## ScCo2Ge [Fm-3m]
r2SCAN results
interband ε2 (0.5 eV): 15
interband ε2 (0.75 eV): 13
interband ε2 (1 eV): 18
interband ε2 (1.25 eV): 16
interband ε2 (1.5 eV): 16
interband ε2 (2 eV): 19

## SrPtAl2 [Cmcm]
r2SCAN results
interband ε2 (0.5 eV): 55
interband ε2 (0.75 eV): 36
interband ε2 (1 eV): 26
interband ε2 (1.25 eV): 17
interband ε2 (1.5 eV): 18
interband ε2 (2 eV): 10

## cubic ordered Hf0.5Ti0.5Fe [#225]
r2SCAN results
interband ε2 (3 eV): 29
interband ε2 (5 eV): 12

## orthorhombic MgZrCdTl [#47]
r2SCAN results
interband ε2 (0.5 eV): 25
interband ε2 (0.75 eV): 24
interband ε2 (1 eV): 20
interband ε2 (1.25 eV): 20
interband ε2 (1.5 eV): 19
interband ε2 (2 eV): 19

## MgGa3Al [Cmce]
r2SCAN results
interband ε2 (0.5 eV): 186
interband ε2 (0.75 eV): 138
interband ε2 (1 eV): 106
interband ε2 (1.25 eV): 89
interband ε2 (1.5 eV): 61
interband ε2 (2 eV): 36

## orthorhombic NiAuGa [#63]
r2SCAN results
interband ε2 (3 eV): 10
interband ε2 (5 eV): 8.0

## cubic Nb11W5 [#221]
r2SCAN results
interband ε2 (3 eV): 21
interband ε2 (5 eV): 24

## orthorhombic Mg6PtCu2 [#71]
r2SCAN results
interband ε2 (0.5 eV): 133
interband ε2 (0.75 eV): 95
interband ε2 (1 eV): 54
interband ε2 (1.25 eV): 34
interband ε2 (1.5 eV): 23
interband ε2 (2 eV): 13

## La3Rh2In3 [C2/m]
r2SCAN results
interband ε2 (0.5 eV): 52
interband ε2 (0.75 eV): 45
interband ε2 (1 eV): 37
interband ε2 (1.25 eV): 28
interband ε2 (1.5 eV): 23
interband ε2 (2 eV): 20

## orthorhombic Sc2HfRh3Si3 [#38]
r2SCAN results
interband ε2 (0.5 eV): 23
interband ε2 (0.75 eV): 21
interband ε2 (1 eV): 24
interband ε2 (1.25 eV): 23
interband ε2 (1.5 eV): 23
interband ε2 (2 eV): 15

## Fe2AlSi [Pm-3m]
r2SCAN results
interband ε2 (3 eV): 15
interband ε2 (5 eV): 6.9

## monoclinic Ca4PdN [#15]
r2SCAN results
interband ε2 (3 eV): 4.5
interband ε2 (5 eV): 3.3

## V8MoRu2 [C2/m]
r2SCAN results
interband ε2 (0.5 eV): 90
interband ε2 (0.75 eV): 57
interband ε2 (1 eV): 47
interband ε2 (1.25 eV): 42
interband ε2 (1.5 eV): 35
interband ε2 (2 eV): 33

## Ba3Zn8In3 [Immm]
r2SCAN results
interband ε2 (3 eV): 9.7
interband ε2 (5 eV): 4.2

## Sr2ScPt4Si3 [P-4m2]
r2SCAN results
interband ε2 (0.5 eV): 72
interband ε2 (0.75 eV): 44
interband ε2 (1 eV): 31
interband ε2 (1.25 eV): 26
interband ε2 (1.5 eV): 19
interband ε2 (2 eV): 9.0

## monoclinic La2Ru2Sn2N [#12]
r2SCAN results
interband ε2 (3 eV): 13
interband ε2 (5 eV): 8.2

## rhombohedral Mg7Al10 [#166]
r2SCAN results
interband ε2 (3 eV): 8.5
interband ε2 (5 eV): 1.6

## hexagonal YZrRh [#189]
r2SCAN results
interband ε2 (3 eV): 15
interband ε2 (5 eV): 7.9

## Ag2BiSbTe4 [I-4m2]
r2SCAN+rVV10 results
interband ε2 (3 eV): 11
interband ε2 (5 eV): 3.9

## orthorhombic ScGa5 [#65]
r2SCAN results
interband ε2 (0.5 eV): 121
interband ε2 (0.75 eV): 94
interband ε2 (1 eV): 78
interband ε2 (1.25 eV): 61
interband ε2 (1.5 eV): 52
interband ε2 (2 eV): 37

## tetragonal Ca5Sb3O [#140]
r2SCAN+rVV10 results
interband ε2 (0.5 eV): 2.6
interband ε2 (0.75 eV): 0.26
interband ε2 (1 eV): 0.74
interband ε2 (1.25 eV): 1.7
interband ε2 (1.5 eV): 2.6
interband ε2 (2 eV): 5.0

## tetragonal CaCu9Zn2 [#141]
r2SCAN results
interband ε2 (0.5 eV): 193
interband ε2 (0.75 eV): 69
interband ε2 (1 eV): 39
interband ε2 (1.25 eV): 22
interband ε2 (1.5 eV): 13
interband ε2 (2 eV): 6.2

## InGa2Al [P4/mmm]
r2SCAN results
interband ε2 (0.5 eV): 144
interband ε2 (0.75 eV): 146
interband ε2 (1 eV): 95
interband ε2 (1.25 eV): 66
interband ε2 (1.5 eV): 40
interband ε2 (2 eV): 16

## Ta2Nb10InSn3 [Pmmm]
r2SCAN results
interband ε2 (0.5 eV): 87
interband ε2 (0.75 eV): 51
interband ε2 (1 eV): 32
interband ε2 (1.25 eV): 32
interband ε2 (1.5 eV): 30
interband ε2 (2 eV): 25

## BaMgAu2 [R-3m]
r2SCAN results
interband ε2 (0.5 eV): 49
interband ε2 (0.75 eV): 28
interband ε2 (1 eV): 23
interband ε2 (1.25 eV): 18
interband ε2 (1.5 eV): 11
interband ε2 (2 eV): 10

## tetragonal Zr2CuAs3 [#115]
r2SCAN results
interband ε2 (0.5 eV): 22
interband ε2 (0.75 eV): 26
interband ε2 (1 eV): 32
interband ε2 (1.25 eV): 23
interband ε2 (1.5 eV): 23
interband ε2 (2 eV): 18

## rhombohedral Y2BiS [#166]
r2SCAN+rVV10 results
interband ε2 (3 eV): 12
interband ε2 (5 eV): 7.8

## tetragonal HfTe [#129]
r2SCAN+rVV10 results
interband ε2 (0.5 eV): 44
interband ε2 (0.75 eV): 27
interband ε2 (1 eV): 12
interband ε2 (1.25 eV): 8.6
interband ε2 (1.5 eV): 8.1
interband ε2 (2 eV): 13

## rhombohedral Mg2Ir3P [#166]
r2SCAN results
interband ε2 (3 eV): 15
interband ε2 (5 eV): 5.3

## Sc4SbAsTe2 [P2/m]
r2SCAN results
interband ε2 (3 eV): 9.9
interband ε2 (5 eV): 8.3

## tetragonal Sr2AgZn7 [#115]
r2SCAN results
interband ε2 (0.5 eV): 87
interband ε2 (0.75 eV): 46
interband ε2 (1 eV): 32
interband ε2 (1.25 eV): 25
interband ε2 (1.5 eV): 22
interband ε2 (2 eV): 11

## Ba3Zn2In4 [C2/m]
r2SCAN results
interband ε2 (3 eV): 14
interband ε2 (5 eV): 3.6